Simulation summary

adsorbate-free W(110), surface W atom (bonded to 10 W, and to Cl of the adsorbate; level with the adsorbate-free surface's top heavy atom; one of 6 alike) beside the adsorbed product of the step TiCl2* → TiCl* + Cl* (earlier: TiCl4 dissociates at its bond to Cl, then the fragment gives Cl to the face), coverage 0.88 per nm² by r2SCAN ΔSCF on r2SCAN+rVV10 geometries (remark: its lab check passed, but had no case like this; the product may have lower forms) => W 4f7/2 core-level binding energy (CLBE, Fermi-level reference, aligned to one measured peak) 31.26 eV, binding energy offset of the tungsten 4f7/2 photoemission peak from the substrate's own peak -0.13 eV, initial-state contribution to the substrate-referenced tungsten 4f7/2 binding-energy shift 0.00 eV, ΔBE_final(W 4f7/2) vs. substrate peak -0.13 eV